First-principles data

At the HSE06 level, the Ga_{As}-Ga_{As} associate in zinc-blende gallium arsenide (No. 216) (charge 0, spin 1, about Cs symmetry, nucleus: Ga with 3 As at 2.44 to 2.45 Å and 1 Ga at 2.57 Å, 2.57 Å from the atom with the most spin, mean of 2 alike) (remark: the ground state is unsure; the isotropic part lacks core polarization) shows a principal value of A(⁶⁹Ga) closest to zero of 128 MHz, a middle principal value of A(⁶⁹Ga) by magnitude of 129 MHz and a ⁶⁹Ga principal hyperfine coupling constant (largest in magnitude) of 233 MHz.

According to PBEsol, Au self-diffusion along the Σ5 (001) twist grain boundary in fcc Au (remark: the same calculation in r2SCAN missed its lab check; may depend on the cell's width) has an activation energy in the easiest direction minus the bulk value of -0.74 eV.

According to r2SCAN on HSE06 geometries, the Sn_{Ga}-Fe_{Ga} associate in wurtzite gallium nitride (No. 186) (charge 0, spin 2, about Cs symmetry, nucleus: Ga with 4 N at 1.91 to 1.96 Å, 3.13 Å from the atom with the most spin, mean of 2 alike) has a C_Q(⁶⁹Ga) of -9.48 MHz and a N↑ − N↓ in the atom's Voronoi cell of 0.010 electrons.

At the HSE06 level, the P_{Si}-Mg_{Si} associate in β-silicon nitride (charge 0, spin 1/2, about C1 symmetry, nucleus: N with 3 Si at 1.73 to 1.75 Å, 2.75 Å from the atom with the most spin) shows a ¹⁴N principal hyperfine coupling constant (smallest in magnitude) of 1.05 MHz, a principal component of A(¹⁴N) with the second-largest magnitude of 1.08 MHz, a principal ¹⁴N hyperfine coupling constant of largest magnitude of 6.21 MHz and a core-polarization contribution to the ¹⁴N isotropic hyperfine coupling constant of -1.50 MHz.